formula, system, method, remark, result
"α-quartz SiO2(0001) with 9.7 geminal silanols per nm², after 6.3 exchanges per nm² of OH for F", "one impact of a neutral 50 eV Ar atom, incident along the normal, aimed at a point 0.1 Å from the highest Si atom, on a line that passes 1.10 Å from F 0.1 Å above the top and 1.50 Å from O 0.4 Å below the top, slab at 0 K, depths below the host's highest atom, negative above it", r²SCAN molecular dynamics, "one trajectory, not a mean", kinetic energy of the projectile (at 27.9 fs) 3.21 eV; kinetic energy of the projectile (at 47 fs) 2.22 eV; kinetic energy of the projectile (at 68 fs) 1.55 eV; kinetic energy of the projectile (at 92 fs) 1.27 eV; kinetic energy of the projectile (at 141.5 fs) 1.31 eV; kinetic energy of the projectile (at 165.5 fs) 1.30 eV
"H-saturated Si(111) (one H per top Si) after 7.8 nm⁻² of exchange, F replacing H", "one impact of a neutral 25 eV Ar atom, θ_i = 0°, b = 1.72 Å from F at +1.6 Å and 1.72 Å from Si at 0 Å relative to the top, T_slab = 0 K, depth positive below the host's top atom and negative above", r²SCAN molecular dynamics, "one trajectory, not a mean", kinetic energy of the projectile (at 39.3 fs) 5.21 eV; kinetic energy of the projectile (at 45.3 fs) 0.67 eV; kinetic energy of the projectile (at 109.6 fs) 1.34 eV; kinetic energy of the projectile (at 157.6 fs) 1.37 eV; kinetic energy of the projectile (at 205.6 fs) 1.39 eV; kinetic energy of the projectile (at 253.6 fs) 1.43 eV
reconstructed clean β-Si3N4(0001), "one impact of a neutral 25 eV Ne atom, along the surface normal, targeted 0.1 Å off the highest Si atom, path 0.10 Å from Si (0.6 Å below the top) and 1.66 Å from N (at the top), 0 K slab, depth zero at the host's highest atom, positive downward", r²SCAN molecular dynamics, "one trajectory, not a mean", kinetic energy of the projectile (at 0.8 fs) 25.02 eV; kinetic energy of the projectile (at 5 fs) 24.89 eV; kinetic energy of the projectile (at 9.3 fs) 23.89 eV; kinetic energy of the projectile (at 13.5 fs) 18.09 eV; kinetic energy of the projectile (at 17.2 fs) 3.55 eV; kinetic energy of the projectile (at 25.2 fs) 3.11 eV